Computed values

With r2SCAN+rVV10 and r2SCAN, we obtain for Sm2BaSe4 [Pnma] a strongest infrared line wavenumber of 131 cm⁻¹, an intensity of the strongest IR band of 483 km/mol, a total integrated IR intensity of 1892 km/mol and a maximum polar-mode LO frequency ω_LO of 219 cm⁻¹.
With DFT (r2SCAN), we obtain for HP3-SiS2 (at a temperature of 600 K) a lattice thermal conductivity (κ_l) along [100] of 6.2 W m⁻¹ K⁻¹, a b-axis lattice thermal conductivity of 6.2 W m⁻¹ K⁻¹ and a κ_L along c of 7.5 W m⁻¹ K⁻¹.
With r2SCAN + SOC, we obtain for Si2Se [Cmcm] (remark: The undoped crystal's own electrons and holes change the coefficient by 10 μV/K or more up to 10¹⁹ per cm³ at 300 K, up to 10²⁰ at 600 K and up to 10²⁰ at 900 K, and the second set's often at heavier doping and lower temperature too. Those values, of which some even have their sign reversed, hang on the gap, and on giving electrons and holes the same relaxation time. r2SCAN usually makes a gap too narrow. HSE06 gives these bands a gap of 0.50 eV) a S (undoped, τ ∝ 1/DOS, 300 K) of 36 uV/K, a S (undoped, τ ∝ 1/DOS, 600 K) of -13 uV/K and a S (undoped, τ ∝ 1/DOS, 900 K) of -33 uV/K.
With DFT (r2SCAN), we obtain for Zn4MgO5 [P3m1] (at a temperature of 600 K) a median phonon MFP for thermal transport of 29 nm, a median phonon group velocity (heat-carrying modes) of 2.8 km s⁻¹ and a median lifetime of heat-carrying phonons of 12 ps.
Calculations on In3Ir2Y3 [P-62m] with DFT (r2SCAN) yield a ħω_ph at 50% of cumulative ρ(77 K) of 7.7 meV.
Calculations on Pb2KI5 [I4/mcm] with r2SCAN+rVV10 (remark: without LO-TO splitting) yield a top zone-centre optical mode of 114 cm⁻¹.
With DFT (r2SCAN), we obtain for monoclinic Ga2O3 (at a temperature of 600 K) a size of cubic forces relative to harmonic forces in per cent for classical thermal motion of 20, a percent of heat-carrying phonon scattering due to four-phonon processes of 10 and a coherence contribution to lattice thermal conductivity in percent of 7.
Calculations on the Se 3d core level of 1T-HfSe2 [P-3m1] (reference: 2H-NbSe2, in space group 194) with DFT (r2SCAN) yield an E_B measured from E_VBM of 53.31 eV, a core-electron binding energy shift (ΔCEBE) of 0.21 eV, an initial-state term of the binding energy shift ΔE_B of -0.44 eV and a screening contribution to the core-level shift of 0.64 eV.
With DFT (r2SCAN), we obtain for HfGd2O5 [Cmcm] an atomic volume of 16.0 A^3/atom.
With DFT (r2SCAN), we obtain for MoCa3N4 [Pmn21] a r.m.s. amplitude of vibration of calcium parallel to the a axis at 298 K of 0.086 Å, an rms vibrational amplitude of Ca in the b direction at 298 K of 0.085 Å, a root mean square atomic displacement (Ca, ∥ c, 298 K) of 0.094 Å, a r.m.s. amplitude of vibration of molybdenum parallel to the a axis at 298 K of 0.069 Å, an rms vibrational amplitude of Mo in the b direction at 298 K of 0.066 Å and a root mean square atomic displacement (Mo, ∥ c, 298 K) of 0.075 Å.
With DFT (r2SCAN), we obtain for ZrLu2O5 [Cmcm] (at a temperature of 600 K) a lattice component of thermal conductivity (κ_l) of 5.6 W m⁻¹ K⁻¹, a κ_lat without phonon-isotope scattering of 5.6 W m⁻¹ K⁻¹, a κ_L at 100 nm grain size of 3.8 W m⁻¹ K⁻¹, a lattice thermal diffusivity α_L of 2.2 mm²/s, a C_V of 2.59 MJ/(m³ K) and a specific-heat-weighted anharmonic phonon linewidth in percent of frequency of 4.0.
Calculations on Bi2CaO6 [P42/mnm] with DFT (r2SCAN) yield an averaged Ca self-IFC of 167 N/m, an averaged Bi self-IFC of 388 N/m and an averaged O self-IFC of 167 N/m.
Calculations on LuTlTe2 [R-3m] with HSE06 + SOC yield a n_i(600 K) of 1.8e+16 cm^-3 and a n_i(900 K) of 4.4e+17 cm^-3.
Calculations on ZnCdTe2 [P-4m2] with r2SCAN+rVV10 and r2SCAN yield a largest squared electromechanical coupling factor for thickness-shear vibration of 0.1 %, a maximum e_31,f of a clamped film of 0.04 C/m2 and a largest energy harvesting figure of merit e_31,f²/ε of 0 GPa.
With DFT (r2SCAN), we obtain for CaBiO5P [P-1] (remark: without LO-TO splitting) a top zone-centre optical mode of 1070 cm⁻¹.
Calculations on ZrMn2 [P63/mmc] with DFT (r2SCAN) yield an rms atomic displacement of zirconium per Cartesian direction at 298 K of 0.067 Å and an rms atomic displacement of manganese per Cartesian direction at 298 K of 0.072 Å.
With DFT (r2SCAN), we obtain for LaPdSbO6 [P312] an E_above_hull of 0.0 meV per atom, a cohesion energy of 4.98 eV/atom, a mass per unit volume of 6.19 g/cm^3 and a ΔE_f with SOC of -1.906 eV/atom.
Calculations on electrons in Sr3SbN [P63/mmc] with r2SCAN + SOC yield a Seebeck coefficient S at T = 900 K and doping concentration 1e+18 cm⁻³ of -656 uV/K, a Seebeck coefficient S at T = 900 K and doping concentration 1e+19 cm⁻³ of -462 uV/K, a Seebeck coefficient S at T = 900 K and doping concentration 1e+20 cm⁻³ of -269 uV/K and a Seebeck coefficient S at T = 900 K and doping concentration 1e+21 cm⁻³ of -112 uV/K.
With DFT (r2SCAN), we obtain for SnCaS3 [R-3] (at a temperature of 300 K) a median phonon MFP for thermal transport of 49 nm, a median phonon group velocity (heat-carrying modes) of 2.7 km s⁻¹ and a median lifetime of heat-carrying phonons of 17 ps.
Calculations on calcite-type AlBO3 [R-3c] (at 600 K) with DFT (r2SCAN) yield a frequency at 50% cumulative lattice thermal conductivity for 100 nm grains of 244 cm⁻¹ and a frequency at 90% cumulative lattice thermal conductivity for 100 nm grains of 416 cm⁻¹.
Calculations on Li2O [Fm-3m] with DFT (r2SCAN) yield an electronic band gap at 300 K from the r2SCAN meta-GGA of 5.09 eV. When it is measured, the band gap is 8.0 eV (single crystal).
With DFT (r2SCAN), we obtain for the C 1s core level of Si2CN4 [Aea2] (reference: graphite, in space group 194) an E_B measured from E_VBM of 285.81 eV, a core-electron binding energy shift (ΔCEBE) of 1.41 eV, an initial-state term of the binding energy shift ΔE_B of -0.07 eV and a screening contribution to the core-level shift of 1.48 eV.
Calculations on Zn2Tm [Imma] with DFT (r2SCAN) yield an average phonon frequency of the Tm atoms of 89 cm⁻¹ and an average phonon frequency of the Zn atoms of 143 cm⁻¹.
With DFT (r2SCAN), we obtain for CuAg2SbS4 [I-42m] (at a temperature of 300 K) a frequency at 50% cumulative lattice thermal conductivity of 35 cm⁻¹ and a frequency at 90% cumulative lattice thermal conductivity of 110 cm⁻¹.